Relaxed structures from a DFT study of an adatom of Mn on free-standing monolayer 2H-WSe2

They can include metastable forms and reference structures, such as a clean host or a free molecule. Learned potentials proposed many of the starting structures, and made any amorphous part.

A slab (MnSe72W36, charge -2, net moment 3 μB), relaxed in r2SCAN+rVV10:
109
Lattice="19.7951 0 0 -9.8975 17.143 0 0 0 19" pbc="T T F"
Se 3.296 1.914 7.026
Se 6.594 1.908 7.042
Se 9.898 1.905 7.026
Se 13.202 1.908 7.042
Se 16.5 1.914 7.027
Se 4.948 4.756 7.045
Se 8.246 4.763 7.034
Se 11.55 4.763 7.034
Se 14.848 4.757 7.045
Se -3.298 7.618 7.036
Se 0.001 7.615 7.029
Se 3.299 7.618 7.036
Se 6.597 7.623 7.024
Se 9.898 7.621 7.031
Se 13.199 7.623 7.024
Se -4.95 10.479 7.033
Se -1.651 10.476 7.037
Se 1.652 10.476 7.037
Se 4.952 10.479 7.034
Se 8.258 10.48 7.045
Se 11.538 10.48 7.045
Se -3.302 13.335 7.028
Se 0.001 13.337 7.039
Se 3.303 13.335 7.028
Se 9.898 13.31 6.952
Se -1.651 16.192 7.038
Se 1.652 16.192 7.038
Se 0 1.871 7.105
Se -1.645 4.746 7.059
Se 1.646 4.746 7.059
Se -6.611 13.348 7.063
Se 6.612 13.348 7.063
Se -8.257 16.182 7.121
Se -4.961 16.196 7.06
Se 4.962 16.196 7.059
Se 8.258 16.182 7.121
W 6.603 0.005 8.704
W 9.898 0.011 8.697
W 13.193 0.005 8.704
W 3.327 0.073 8.726
W 16.469 0.073 8.727
W 1.69 2.842 8.73
W 4.933 2.848 8.711
W 14.863 2.848 8.711
W 18.106 2.842 8.73
W 8.257 2.855 8.696
W 11.539 2.856 8.696
W -3.301 5.72 8.703
W 0 5.731 8.712
W 3.302 5.72 8.703
W 6.6 5.73 8.696
W 9.898 5.716 8.693
W 13.196 5.73 8.696
W -1.641 8.565 8.698
W 1.642 8.566 8.698
W 4.956 8.569 8.695
W 8.242 8.559 8.695
W 11.554 8.559 8.695
W 14.84 8.569 8.695
W -3.3 11.44 8.698
W 0.001 11.429 8.696
W 3.301 11.44 8.698
W 6.598 11.421 8.7
W 13.198 11.421 8.7
W 9.898 11.488 8.709
W 8.357 14.192 8.718
W 11.439 14.192 8.718
W -4.924 14.283 8.712
W -1.659 14.279 8.699
W 1.66 14.279 8.699
W 4.925 14.283 8.712
W 9.898 17.138 8.797
Se 3.32 1.927 10.43
Se 6.608 1.911 10.364
Se 9.898 1.907 10.366
Se 13.188 1.911 10.364
Se 16.476 1.927 10.429
Se 0.001 1.976 10.421
Se -1.656 4.778 10.371
Se 1.657 4.777 10.371
Se 4.957 4.768 10.361
Se 8.249 4.765 10.355
Se 11.547 4.765 10.355
Se 14.839 4.768 10.361
Se -3.301 7.626 10.36
Se 0.001 7.629 10.375
Se 3.302 7.626 10.36
Se 6.598 7.623 10.366
Se 9.898 7.618 10.357
Se 13.198 7.623 10.366
Se -4.948 10.474 10.36
Se -1.65 10.476 10.357
Se 1.651 10.476 10.357
Se 4.949 10.474 10.36
Se 8.253 10.469 10.357
Se 11.544 10.469 10.357
Se -6.601 13.323 10.355
Se -3.291 13.327 10.377
Se 0.001 13.334 10.358
Se 3.292 13.327 10.377
Se 6.602 13.323 10.355
Se -8.183 16.13 10.419
Se 8.184 16.13 10.42
Se -4.932 16.192 10.37
Se -1.644 16.191 10.36
Se 1.645 16.191 10.36
Se 4.932 16.192 10.37
Se 9.898 13.297 10.495
Mn 9.898 17.085 12.048

A slab (MnSe72W36, charge -2, net moment 5 μB), relaxed in r2SCAN+rVV10:
109
Lattice="19.7951 0 0 -9.8975 17.143 0 0 0 19" pbc="T T F"
Se 3.319 1.9 6.945
Se 6.584 1.908 7.038
Se 9.895 1.898 7.015
Se 13.199 1.904 7.038
Se 16.492 1.895 7.031
Se -1.655 4.75 7.048
Se 4.945 4.748 7.032
Se 8.246 4.756 7.021
Se 11.545 4.757 7.025
Se 14.842 4.755 7.037
Se -3.304 7.616 7.033
Se -0.002 7.613 7.018
Se 3.294 7.611 7.024
Se 6.593 7.613 7.018
Se 9.895 7.617 7.024
Se 13.195 7.615 7.017
Se -4.954 10.478 7.029
Se -1.655 10.472 7.03
Se 1.647 10.473 7.028
Se 4.946 10.476 7.025
Se 8.25 10.477 7.032
Se 11.54 10.477 7.035
Se -3.31 13.335 7.024
Se -0.004 13.334 7.029
Se 3.3 13.331 7.02
Se 9.898 13.329 7.014
Se -1.659 16.188 7.024
Se 1.647 16.188 7.03
Se 4.96 16.192 7.05
Se 0.007 1.896 7.116
Se 1.637 4.735 7.059
Se -6.618 13.343 7.053
Se 6.608 13.343 7.05
Se -8.263 16.206 7.096
Se -4.977 16.198 7.056
Se 8.271 16.202 7.101
W 6.602 -0.001 8.692
W 9.888 0.003 8.687
W 16.478 0.032 8.725
W 3.297 0.119 8.711
W 1.785 2.792 8.711
W 4.891 2.828 8.7
W 14.857 2.846 8.705
W 8.262 2.854 8.686
W 11.531 2.85 8.688
W 18.076 2.861 8.725
W -0.025 5.735 8.705
W 3.304 5.714 8.69
W 6.602 5.713 8.685
W 9.894 5.71 8.684
W 13.188 5.721 8.69
W 16.49 5.714 8.699
W -1.638 8.564 8.692
W 1.639 8.563 8.689
W 4.95 8.564 8.685
W 8.238 8.563 8.686
W 11.553 8.559 8.688
W 14.83 8.569 8.69
W -3.303 11.435 8.692
W -0.003 11.427 8.688
W 3.297 11.435 8.688
W 6.596 11.419 8.692
W 9.892 11.443 8.701
W 13.194 11.42 8.696
W 8.295 14.246 8.717
W -4.946 14.272 8.704
W -1.662 14.283 8.69
W 1.658 14.275 8.69
W 4.928 14.279 8.703
W 11.495 14.25 8.717
W 3.293 17.138 8.697
W -9.891 17.139 8.791
Se 6.596 1.909 10.346
Se 1.655 4.756 10.343
Se 8.247 4.758 10.348
Se 11.54 4.759 10.349
Se 9.893 7.614 10.347
Se 1.647 10.473 10.348
Se 4.942 10.469 10.35
Se -0.003 13.332 10.35
Se -4.952 16.203 10.347
Se 9.892 1.899 10.359
Se 13.183 1.906 10.355
Se 16.467 1.91 10.414
Se 0.018 1.99 10.402
Se -1.664 4.782 10.372
Se 4.951 4.759 10.351
Se 14.832 4.766 10.358
Se -3.307 7.625 10.353
Se 0.002 7.627 10.371
Se 3.298 7.616 10.35
Se 6.593 7.612 10.352
Se 13.192 7.616 10.36
Se -4.95 10.473 10.355
Se -1.652 10.474 10.35
Se 8.243 10.464 10.353
Se 11.543 10.464 10.354
Se -6.603 13.321 10.36
Se -3.298 13.33 10.365
Se 3.288 13.323 10.367
Se 6.59 13.318 10.358
Se 9.897 13.303 10.422
Se 8.183 16.146 10.41
Se -1.654 16.188 10.354
Se 1.637 16.186 10.351
Se 4.926 16.183 10.367
Se 3.33 1.909 10.484
Se -8.187 16.171 10.454
Mn 0.028 0.032 12.055

A slab (MnSe72W36, charge +1, net moment 6 μB), relaxed in HSE06:
109
Lattice="19.7233 0 0 -9.8616 17.0809 0 0 0 19" pbc="T T F"
Se 0 1.89 6.912
Se 3.289 1.899 6.88
Se 6.574 1.899 6.867
Se 9.862 1.899 6.861
Se 13.149 1.899 6.867
Se 16.434 1.899 6.88
Se -1.646 4.737 6.878
Se 1.646 4.737 6.878
Se 4.932 4.744 6.867
Se 8.219 4.745 6.86
Se 11.505 4.745 6.86
Se 14.791 4.744 6.867
Se -3.288 7.59 6.863
Se 0 7.585 6.868
Se 3.288 7.59 6.863
Se 6.575 7.591 6.861
Se 9.862 7.591 6.86
Se 13.148 7.591 6.861
Se -4.932 10.439 6.863
Se -1.644 10.438 6.862
Se 1.645 10.438 6.862
Se 4.933 10.439 6.863
Se 8.22 10.438 6.867
Se 11.504 10.438 6.867
Se -6.582 13.287 6.878
Se -3.293 13.288 6.868
Se 0 13.286 6.862
Se 3.293 13.288 6.868
Se 6.582 13.287 6.878
Se 9.862 13.283 6.88
Se -8.225 16.136 6.912
Se -4.936 16.138 6.878
Se -1.644 16.133 6.863
Se 1.645 16.133 6.863
Se 4.936 16.138 6.878
Se 8.225 16.136 6.912
W 6.58 0.002 8.531
W 9.862 0.002 8.524
W 13.144 0.002 8.531
W 8.221 2.849 8.525
W 11.503 2.849 8.525
W 4.938 2.851 8.536
W 14.786 2.851 8.536
W 0 5.69 8.537
W 3.292 5.697 8.531
W 6.578 5.695 8.525
W 9.862 5.694 8.522
W 13.146 5.695 8.525
W 16.431 5.697 8.531
W -4.932 8.54 8.524
W -1.645 8.54 8.526
W 1.645 8.54 8.526
W 4.932 8.54 8.524
W 8.219 8.537 8.525
W 11.505 8.537 8.525
W -3.288 11.386 8.526
W 0 11.387 8.524
W 3.288 11.386 8.526
W 6.574 11.382 8.531
W 9.862 11.38 8.536
W 13.149 11.382 8.531
W -4.933 14.236 8.537
W -1.643 14.235 8.526
W 1.644 14.235 8.526
W 4.934 14.236 8.537
W 0 0 8.578
W 3.301 0.015 8.552
W 16.423 0.015 8.552
W 1.664 2.851 8.552
W 18.06 2.851 8.552
W 8.225 14.215 8.552
W 11.499 14.215 8.552
Se 0 1.943 10.218
Se 3.312 1.912 10.215
Se 6.587 1.901 10.193
Se 9.862 1.899 10.187
Se 13.137 1.901 10.193
Se 16.412 1.912 10.215
Se 8.221 4.747 10.187
Se 11.502 4.747 10.187
Se -1.653 4.763 10.201
Se 1.654 4.763 10.201
Se 4.94 4.754 10.193
Se 14.783 4.754 10.193
Se -3.29 7.597 10.189
Se 0 7.597 10.19
Se 3.29 7.597 10.19
Se 6.576 7.591 10.187
Se 9.862 7.588 10.187
Se 13.148 7.591 10.187
Se -4.927 10.433 10.189
Se -1.643 10.439 10.187
Se 1.643 10.439 10.187
Se 4.927 10.433 10.19
Se 8.215 10.426 10.193
Se 11.508 10.426 10.193
Se -6.563 13.267 10.201
Se -3.282 13.282 10.19
Se 0 13.284 10.187
Se 3.283 13.282 10.19
Se 6.564 13.267 10.201
Se 9.862 13.257 10.215
Se -8.179 16.109 10.217
Se -4.91 16.131 10.201
Se -1.637 16.131 10.19
Se 1.637 16.131 10.19
Se 4.91 16.131 10.201
Se 8.179 16.109 10.218
Mn 0 0 12.14

A slab (MnSe72W36, net moment 5 μB), relaxed in HSE06:
109
Lattice="19.7233 0 0 -9.8616 17.0809 0 0 0 19" pbc="T T F"
Se 0 1.888 6.471
Se 3.286 1.897 6.46
Se 6.574 1.898 6.453
Se 9.862 1.898 6.451
Se 13.15 1.898 6.453
Se 16.438 1.897 6.46
Se -1.643 4.739 6.459
Se 1.644 4.739 6.459
Se 4.931 4.744 6.453
Se 8.218 4.745 6.451
Se 11.506 4.745 6.451
Se 14.793 4.744 6.453
Se -3.286 7.59 6.453
Se 0 7.588 6.455
Se 3.287 7.59 6.453
Se 6.575 7.592 6.451
Se 9.862 7.592 6.451
Se 13.15 7.592 6.451
Se -4.931 10.439 6.453
Se -1.643 10.438 6.453
Se 1.644 10.438 6.453
Se 4.932 10.439 6.453
Se 8.219 10.439 6.453
Se 11.506 10.439 6.453
Se -6.579 13.288 6.459
Se -3.289 13.287 6.454
Se 0 13.286 6.453
Se 3.29 13.287 6.455
Se 6.58 13.288 6.459
Se 9.862 13.287 6.46
Se -8.226 16.137 6.47
Se -4.935 16.135 6.459
Se -1.644 16.132 6.453
Se 1.645 16.132 6.453
Se 4.936 16.135 6.459
Se 8.227 16.137 6.47
W 0.001 0 8.146
W 3.288 0.004 8.123
W 6.576 0.001 8.116
W 9.862 0 8.114
W 13.149 0.001 8.116
W 16.436 0.004 8.123
W 1.647 2.845 8.124
W 4.934 2.849 8.116
W 8.219 2.847 8.113
W 11.505 2.847 8.113
W 14.79 2.849 8.116
W 18.077 2.845 8.124
W -3.288 5.694 8.116
W 0 5.692 8.118
W 3.289 5.694 8.116
W 6.575 5.694 8.113
W 9.862 5.694 8.112
W 13.149 5.694 8.113
W -4.93 8.54 8.114
W -1.643 8.54 8.114
W 1.644 8.54 8.114
W 4.931 8.54 8.114
W 8.219 8.54 8.113
W 11.506 8.54 8.113
W -6.574 11.386 8.116
W -3.287 11.387 8.114
W 0 11.387 8.114
W 3.288 11.387 8.114
W 6.575 11.386 8.116
W 9.862 11.384 8.116
W -4.932 14.235 8.118
W -1.643 14.234 8.114
W 1.644 14.234 8.114
W 4.933 14.235 8.118
W 8.222 14.232 8.124
W 11.503 14.232 8.124
Se 0 1.908 9.798
Se 3.296 1.903 9.786
Se 6.578 1.9 9.777
Se 9.862 1.899 9.775
Se 13.146 1.9 9.777
Se 16.428 1.903 9.786
Se -1.645 4.748 9.781
Se 1.646 4.748 9.781
Se 4.934 4.747 9.777
Se 8.219 4.745 9.774
Se 11.505 4.745 9.774
Se 14.79 4.747 9.777
Se -3.287 7.593 9.776
Se 0 7.592 9.777
Se 3.288 7.593 9.776
Se 6.575 7.591 9.775
Se 9.862 7.59 9.774
Se 13.149 7.591 9.775
Se -4.93 10.437 9.776
Se -1.643 10.438 9.775
Se 1.644 10.438 9.775
Se 4.931 10.437 9.776
Se 8.218 10.435 9.777
Se 11.506 10.435 9.777
Se -6.572 13.281 9.781
Se -3.286 13.285 9.777
Se 0 13.285 9.775
Se 3.287 13.285 9.777
Se 6.573 13.281 9.781
Se 9.862 13.275 9.786
Se -8.209 16.127 9.798
Se -4.926 16.132 9.781
Se -1.642 16.132 9.776
Se 1.643 16.132 9.776
Se 4.927 16.132 9.781
Se 8.21 16.127 9.798
Mn -9.86 17.078 12.549

A slab (MnSe72W36, charge -1, net moment 4 μB), relaxed in HSE06:
109
Lattice="19.7233 0 0 -9.8616 17.0809 0 0 0 19" pbc="T T F"
Se 3.287 1.898 6.444
Se 6.573 1.899 6.437
Se 9.862 1.898 6.435
Se 13.15 1.899 6.437
Se 16.437 1.898 6.444
Se -1.643 4.741 6.443
Se 1.643 4.741 6.443
Se 4.93 4.744 6.437
Se 8.218 4.745 6.435
Se 11.505 4.745 6.435
Se 14.793 4.744 6.437
Se -3.287 7.591 6.438
Se 0 7.588 6.439
Se 3.287 7.591 6.438
Se 6.574 7.592 6.435
Se 9.862 7.592 6.434
Se 13.15 7.592 6.435
Se -4.931 10.439 6.437
Se -1.643 10.439 6.437
Se 1.644 10.439 6.437
Se 4.931 10.439 6.437
Se 8.219 10.44 6.437
Se 11.505 10.44 6.437
Se -6.577 13.288 6.442
Se -3.29 13.287 6.438
Se 0 13.285 6.437
Se 3.29 13.287 6.438
Se 6.578 13.288 6.442
Se 9.862 13.286 6.443
Se -4.935 16.134 6.442
Se -1.644 16.133 6.437
Se 1.644 16.133 6.437
Se 4.935 16.134 6.442
Se 0 1.891 6.455
Se -8.225 16.136 6.454
Se 8.225 16.136 6.454
W 0 0 8.123
W 3.289 0.005 8.104
W 6.576 0.001 8.097
W 9.862 0.001 8.094
W 13.148 0.001 8.097
W 16.435 0.005 8.104
W 1.648 2.846 8.105
W 4.933 2.849 8.098
W 8.219 2.847 8.094
W 11.505 2.847 8.094
W 14.79 2.849 8.098
W 18.075 2.846 8.105
W -3.288 5.694 8.098
W 0 5.693 8.1
W 3.289 5.694 8.098
W 6.575 5.695 8.094
W 9.862 5.694 8.092
W 13.148 5.695 8.094
W -4.931 8.541 8.095
W -1.643 8.541 8.096
W 1.644 8.541 8.096
W 4.932 8.541 8.095
W 8.218 8.54 8.094
W 11.506 8.54 8.094
W -6.575 11.386 8.097
W -3.287 11.388 8.095
W 0 11.388 8.095
W 3.288 11.388 8.095
W 6.575 11.386 8.097
W 9.862 11.385 8.097
W -4.932 14.235 8.099
W -1.644 14.235 8.095
W 1.644 14.235 8.095
W 4.932 14.235 8.099
W 8.221 14.231 8.104
W 11.503 14.231 8.104
Se 0 1.907 9.773
Se 3.297 1.903 9.764
Se 6.578 1.9 9.755
Se 9.862 1.898 9.753
Se 13.146 1.9 9.755
Se 16.427 1.903 9.765
Se -1.646 4.749 9.76
Se 1.646 4.749 9.76
Se 4.934 4.747 9.755
Se 8.22 4.746 9.752
Se 11.504 4.746 9.752
Se 14.789 4.747 9.755
Se -3.288 7.594 9.754
Se 0 7.593 9.756
Se 3.289 7.593 9.754
Se 6.575 7.592 9.753
Se 9.862 7.591 9.751
Se 13.149 7.592 9.753
Se -4.93 10.437 9.754
Se -1.643 10.439 9.754
Se 1.643 10.439 9.754
Se 4.93 10.437 9.754
Se 8.218 10.435 9.755
Se 11.505 10.435 9.755
Se -6.571 13.282 9.758
Se -3.286 13.285 9.755
Se 0 13.285 9.753
Se 3.287 13.285 9.755
Se 6.572 13.282 9.758
Se 9.862 13.275 9.764
Se -8.209 16.127 9.771
Se -4.926 16.132 9.759
Se -1.641 16.133 9.754
Se 1.642 16.133 9.754
Se 4.926 16.132 9.759
Se 8.209 16.127 9.771
Mn 9.856 17.047 12.566

A slab (MnSe72W36, charge +1, net moment 6 μB), relaxed in rev-vdW-DF2:
109
Lattice="19.8263 0 0 -9.9132 17.1701 0 0 0 19" pbc="T T F"
Se 3.306 1.908 6.937
Se 6.609 1.909 6.922
Se 9.914 1.909 6.915
Se 13.219 1.909 6.922
Se 16.522 1.908 6.938
Se -1.655 4.759 6.936
Se 1.655 4.759 6.936
Se 4.958 4.767 6.922
Se 8.262 4.769 6.913
Se 11.565 4.77 6.913
Se 14.869 4.768 6.923
Se -3.305 7.629 6.918
Se 0 7.622 6.924
Se 3.305 7.628 6.918
Se 6.609 7.63 6.915
Se 9.913 7.63 6.913
Se 13.216 7.631 6.915
Se -4.959 10.493 6.919
Se -1.654 10.492 6.918
Se 1.653 10.492 6.917
Se 4.958 10.493 6.919
Se 8.262 10.492 6.922
Se 11.563 10.492 6.922
Se -6.618 13.357 6.936
Se -3.311 13.359 6.924
Se 0 13.356 6.918
Se 3.312 13.359 6.924
Se 6.618 13.357 6.936
Se 9.913 13.352 6.937
Se -4.963 16.223 6.936
Se -1.653 16.218 6.919
Se 1.655 16.218 6.919
Se 4.965 16.223 6.937
Se 0.001 1.895 6.976
Se -8.271 16.221 6.976
Se 8.272 16.221 6.976
W 3.318 0.018 8.631
W 6.615 0.004 8.607
W 9.914 0.002 8.599
W 13.213 0.004 8.608
W 16.51 0.018 8.632
W 1.675 2.863 8.631
W 4.964 2.865 8.612
W 8.265 2.864 8.599
W 11.564 2.865 8.599
W 14.863 2.866 8.613
W 18.152 2.864 8.632
W 0 5.718 8.614
W 3.31 5.726 8.607
W 6.613 5.724 8.598
W 9.913 5.723 8.595
W 13.214 5.725 8.599
W 16.516 5.726 8.607
W -1.654 8.584 8.601
W 1.654 8.584 8.6
W 4.958 8.583 8.599
W 8.262 8.58 8.599
W 11.564 8.581 8.599
W 14.867 8.584 8.599
W -3.306 11.446 8.601
W 0 11.447 8.598
W 3.305 11.446 8.601
W 6.609 11.439 8.607
W 9.913 11.437 8.613
W 13.217 11.44 8.607
W -4.961 14.31 8.614
W -1.652 14.31 8.601
W 1.652 14.311 8.601
W 4.961 14.311 8.615
W 8.27 14.287 8.632
W 11.557 14.286 8.631
W 0.001 -0.001 8.669
Se 3.333 1.923 10.316
Se 6.623 1.912 10.288
Se 9.914 1.91 10.281
Se 13.205 1.913 10.289
Se 16.495 1.924 10.317
Se 0.001 1.965 10.327
Se -1.664 4.789 10.299
Se 1.664 4.788 10.299
Se 4.968 4.778 10.288
Se 8.265 4.771 10.28
Se 11.562 4.772 10.28
Se 14.859 4.779 10.288
Se -3.308 7.637 10.284
Se 0 7.636 10.285
Se 3.308 7.637 10.284
Se 6.61 7.629 10.281
Se 9.913 7.626 10.28
Se 13.215 7.63 10.281
Se -4.953 10.487 10.284
Se -1.652 10.493 10.281
Se 1.651 10.493 10.281
Se 4.952 10.486 10.284
Se 8.257 10.478 10.288
Se 11.567 10.478 10.289
Se -6.597 13.334 10.299
Se 6.598 13.333 10.299
Se 9.913 13.321 10.316
Se -3.299 13.352 10.285
Se 0 13.353 10.281
Se 3.3 13.352 10.285
Se -8.211 16.186 10.326
Se -4.933 16.216 10.299
Se -1.645 16.216 10.284
Se 1.646 16.216 10.285
Se 4.935 16.216 10.299
Se 8.211 16.187 10.327
Mn -9.909 17.167 12.087

A slab (MnSe72W36, net moment 5 μB), relaxed in r2SCAN+rVV10:
109
Lattice="19.7951 0 0 -9.8975 17.143 0 0 0 19" pbc="T T F"
Se 3.301 1.906 6.924
Se 6.597 1.907 6.915
Se 9.898 1.905 6.906
Se 13.198 1.907 6.915
Se 16.494 1.906 6.923
Se -1.649 4.746 6.932
Se 1.649 4.746 6.931
Se 4.95 4.76 6.915
Se 8.248 4.762 6.905
Se 11.547 4.762 6.905
Se 14.845 4.76 6.915
Se -3.298 7.617 6.911
Se 0 7.612 6.914
Se 3.298 7.617 6.911
Se 6.598 7.619 6.906
Se 9.898 7.619 6.905
Se 13.197 7.619 6.906
Se -4.95 10.478 6.911
Se -1.65 10.476 6.91
Se 1.65 10.476 6.91
Se 4.95 10.478 6.911
Se 8.251 10.477 6.915
Se 11.545 10.477 6.915
Se -6.612 13.342 6.932
Se -3.305 13.337 6.914
Se 0 13.334 6.91
Se 3.306 13.337 6.914
Se 6.612 13.342 6.932
Se 9.898 13.331 6.923
Se -4.962 16.198 6.932
Se -1.652 16.191 6.911
Se 1.652 16.191 6.911
Se 4.963 16.198 6.932
Se 0 1.88 6.971
Se -8.269 16.203 6.971
Se 8.269 16.203 6.971
W 3.306 0.028 8.606
W 6.604 0.003 8.581
W 9.898 0.002 8.574
W 13.192 0.003 8.581
W 16.49 0.029 8.606
W 1.678 2.849 8.606
W 18.117 2.848 8.605
W 4.952 2.859 8.586
W 8.253 2.86 8.573
W 11.542 2.86 8.573
W 14.843 2.859 8.586
W 0 5.714 8.59
W 3.304 5.718 8.581
W 6.604 5.717 8.573
W 9.898 5.714 8.57
W 13.192 5.717 8.573
W 16.491 5.718 8.581
W -1.648 8.572 8.576
W 1.649 8.572 8.576
W 4.951 8.57 8.573
W 8.248 8.566 8.573
W 11.547 8.566 8.573
W 14.844 8.57 8.573
W -3.299 11.43 8.576
W 0 11.429 8.573
W 3.299 11.43 8.576
W 6.598 11.423 8.581
W 9.898 11.425 8.586
W 13.197 11.423 8.581
W -4.949 14.287 8.59
W -1.65 14.285 8.576
W 1.65 14.285 8.576
W 4.949 14.286 8.59
W 8.271 14.266 8.605
W 11.524 14.267 8.605
W 0 0 8.667
Se 6.61 1.91 10.244
Se 9.898 1.906 10.24
Se 13.185 1.91 10.244
Se 4.959 4.77 10.244
Se 8.252 4.764 10.238
Se 11.544 4.764 10.238
Se 14.836 4.77 10.244
Se -3.301 7.624 10.241
Se 0 7.625 10.245
Se 3.301 7.624 10.241
Se 6.599 7.619 10.24
Se 9.898 7.615 10.238
Se 13.196 7.619 10.24
Se -4.945 10.472 10.241
Se -1.648 10.477 10.239
Se 1.649 10.477 10.239
Se 4.946 10.472 10.241
Se 8.246 10.463 10.244
Se 11.549 10.464 10.244
Se -3.294 13.33 10.245
Se 0 13.332 10.24
Se 3.294 13.33 10.246
Se -1.644 16.19 10.241
Se 1.644 16.19 10.241
Se 3.327 1.921 10.284
Se 16.468 1.921 10.284
Se 0.001 1.965 10.305
Se -1.659 4.776 10.253
Se 1.659 4.777 10.253
Se -6.591 13.319 10.252
Se 6.592 13.319 10.252
Se 9.898 13.301 10.284
Se -8.195 16.162 10.305
Se -4.931 16.192 10.253
Se 4.932 16.192 10.253
Se 8.196 16.161 10.306
Mn 0 0.002 12.095

A slab (MnSe72W36, net moment 5 μB), relaxed in rev-vdW-DF2:
109
Lattice="19.8263 0 0 -9.9132 17.1701 0 0 0 19" pbc="T T F"
Se 3.306 1.911 6.914
Se 6.608 1.91 6.908
Se 9.913 1.909 6.904
Se 13.219 1.91 6.909
Se 16.523 1.91 6.92
Se -1.652 4.755 6.927
Se 1.651 4.755 6.926
Se 4.957 4.77 6.908
Se 8.261 4.771 6.902
Se 11.565 4.771 6.904
Se 14.869 4.769 6.91
Se -3.304 7.629 6.91
Se -0.001 7.625 6.913
Se 3.303 7.63 6.908
Se 6.608 7.632 6.905
Se 9.913 7.632 6.905
Se 13.218 7.632 6.906
Se -4.959 10.495 6.911
Se -1.653 10.492 6.91
Se 1.651 10.492 6.909
Se 4.957 10.495 6.909
Se 8.264 10.494 6.912
Se 11.562 10.494 6.912
Se -6.619 13.359 6.923
Se -3.312 13.358 6.914
Se -0.001 13.355 6.909
Se 3.311 13.358 6.913
Se 6.617 13.358 6.92
Se 9.914 13.358 6.921
Se -4.968 16.224 6.919
Se -1.654 16.217 6.906
Se 1.653 16.217 6.907
Se 4.965 16.223 6.918
Se -0.001 1.886 6.951
Se -8.284 16.224 6.953
Se 8.283 16.225 6.955
W 3.305 0.021 8.601
W 6.612 0.003 8.59
W 9.912 0.003 8.587
W 13.213 0.003 8.592
W 16.516 0.016 8.605
W 1.669 2.847 8.61
W 4.962 2.867 8.593
W 8.263 2.865 8.586
W 11.563 2.864 8.587
W 14.864 2.867 8.595
W 18.161 2.851 8.615
W -0.001 5.722 8.602
W 3.31 5.726 8.593
W 6.612 5.724 8.587
W 9.913 5.724 8.585
W 13.214 5.725 8.588
W 16.516 5.725 8.595
W -4.958 8.585 8.59
W -1.652 8.585 8.592
W 1.652 8.584 8.591
W 4.956 8.584 8.588
W 8.261 8.583 8.588
W 11.565 8.582 8.589
W -3.305 11.447 8.592
W -0.001 11.447 8.59
W 3.304 11.447 8.59
W 6.609 11.442 8.594
W 9.913 11.445 8.597
W 13.215 11.442 8.596
W -4.963 14.313 8.599
W -1.653 14.31 8.59
W 1.652 14.31 8.589
W 4.961 14.313 8.599
W 8.27 14.292 8.614
W 11.554 14.295 8.617
W 0.001 0.004 8.664
Se 3.328 1.917 10.299
Se 6.616 1.912 10.271
Se 9.912 1.91 10.269
Se 13.209 1.912 10.272
Se 16.499 1.915 10.299
Se 0 1.96 10.34
Se -1.661 4.779 10.281
Se 1.661 4.776 10.277
Se 4.964 4.774 10.273
Se 8.263 4.771 10.268
Se 11.562 4.77 10.269
Se 14.861 4.774 10.276
Se -3.307 7.634 10.273
Se 0 7.635 10.277
Se 3.306 7.634 10.272
Se 6.609 7.63 10.27
Se 9.912 7.628 10.269
Se 13.216 7.631 10.271
Se -4.955 10.49 10.273
Se -1.652 10.494 10.273
Se 1.651 10.493 10.272
Se 4.954 10.489 10.272
Se 8.26 10.484 10.275
Se 11.564 10.484 10.276
Se -6.6 13.34 10.285
Se 6.598 13.339 10.284
Se 9.912 13.337 10.306
Se -3.304 13.356 10.273
Se -0.001 13.356 10.27
Se 3.303 13.355 10.272
Se -8.23 16.181 10.333
Se -4.949 16.223 10.278
Se -1.65 16.218 10.271
Se 1.648 16.218 10.271
Se 4.944 16.22 10.281
Se 8.225 16.179 10.324
Mn 9.908 17.094 12.098
